{"formula": "Pd5AuIn3", "sg": "P63/mcm, No. 193", "case": "(0001) surface", "xc": "r2SCAN", "surface energy [J/m²]": 1.16}
{"formula": "Y2Co2Al", "sg": "Immm, No. 71", "xc": "PBEsol", "surface energy of the lowest termination of the easiest face [J/m²]": 0.92}
{"formula": "Zr8C4O3", "sg": "R-3m", "case": "(10-17) surface", "xc": "LDA", "surface energy [J/m²]": 2.66}
{"formula": "AuIn5Te8", "sg": "P-42m", "xc": "r²SCAN+rVV10", "density [g/cm³]": 6.12, "energy above competing phases [meV/atom]": 3, "cohesive energy [eV/atom]": 3.00}